Computed values

With DFT-LDA, we obtain for Pd7CuP2 [I4/mmm, #139] (remark: doubtful) a density of states within about 0.2 eV of the Fermi energy of 0.492 states/eV per atom.

With HSE06 hybrid DFT, we obtain for the (110) surface plane of RhCo4Ga5 [P4/mmm, #123] (d_slab = 4.1 Å) a density of states within about 0.2 eV of the Fermi energy of 0.279 states/eV per atom, a spin polarization near EF of 0.06 % and a highest spin moment of any atom of 1.782 μB.

With DFT-LDA, we obtain for the (110) surface plane of PtPd8As2 [C2/m, #12] (d_slab = 11.5 Å) a density of states within about 0.2 eV of the Fermi energy of 0.675 states/eV per atom.

With r2SCAN meta-GGA, we obtain for a (100)-oriented slab of Pd4Au4Bi (thickness t ≈ 9 Å (ordered-cell indices), Cd substitution at the outermost Au sites) a density of states within about 0.2 eV of the Fermi energy of 0.509 states/eV per atom.

Calculations on the (110) surface of Ag4Cu [P4/mmm] (4.0 Å film) with DFT (PBEsol) (remark: doubtful) yield a density of states within about 0.2 eV of the Fermi energy of 0.440 states/eV per atom.

Calculations on the (001) surface plane of Co2Cu5 [C2/m, #12] (d_slab = 7.6 Å) with DFT (PBEsol) yield a density of states within about 0.2 eV of the Fermi energy of 1.139 states/eV per atom, a spin polarization near EF of -68.93 % and a highest spin moment of any atom of 1.767 μB.

Calculations on VMo4 [R-3m] with vdW-DF3-opt2 yield a density of states within about 0.2 eV of the Fermi energy of 0.538 states/eV per atom.

Calculations on the (110) surface plane of Y2PtAg [P4/mmm, #123] (d_slab = 5.0 Å) with WC (remark: doubtful) yield a density of states within about 0.2 eV of the Fermi energy of 0.882 states/eV per atom.

With r2SCAN meta-GGA, we obtain for Sr2Au2Al [Fdd2, #43] a density of states within about 0.2 eV of the Fermi energy of 0.609 states/eV per atom.

Calculations on the (110) surface plane of V2AuS4 [Imm2, #44] (d_slab = 6.1 Å) with DFT (PBEsol) yield a density of states within about 0.2 eV of the Fermi energy of 0.433 states/eV per atom.

Calculations on HfTaS2Se2 [C2/m] with rVV10 yield a density of states within about 0.2 eV of the Fermi energy of 0.401 states/eV per atom, a Voigt–Reuss–Hill shear modulus of 26.53 GPa, a Hill-averaged Young's modulus of 65.32 GPa and a Poisson's ratio νH in the Hill approximation of 0.231.

With r2SCAN meta-GGA, we obtain for the (110) surface of LaAgCu [C2/m] (7.7 Å film) a density of states within about 0.2 eV of the Fermi energy of 0.727 states/eV per atom.

Calculations on Ti6Sn2O [Fm-3m] with BEEF-vdW yield a density of states within about 0.2 eV of the Fermi energy of 1.284 states/eV per atom.

Calculations on the (100) surface plane of FePtNi2 [I-4m2, #119] (d_slab = 7.3 Å) with DFT (PBEsol) yield a density of states within about 0.2 eV of the Fermi energy of 1.131 states/eV per atom, a spin polarization near EF of -55.11 % and a highest spin moment of any atom of 3.109 μB.

Calculations on the (110) surface plane of HfZr2Ag [P4/mmm, #123] (d_slab = 11.1 Å) with vdW-DF-cx (remark: doubtful) yield a density of states within about 0.2 eV of the Fermi energy of 1.298 states/eV per atom.

Calculations on the (100) surface plane of Ag2In2Sn [P4/mbm, #127] (d_slab = 16.4 Å) with r2SCAN meta-GGA (remark: doubtful) yield a density of states within about 0.2 eV of the Fermi energy of 0.335 states/eV per atom.